DFT results

We ran DFT (r2SCAN) on In solute in titanium nitride (Fm-3m, no. 225) (rich limits set by the pure elements or spontaneous vacancies, ignoring other compounds) (remark: this method missed its lab check; this route is in doubt) and found that its equilibrium Ea for N-vacancy-assisted diffusion from the ground-state site, Ti-rich is 6.59 eV and its equilibrium activation energy for diffusion by the N vacancy mechanism, relative to its most stable site (N-rich limit) is 13.24 eV.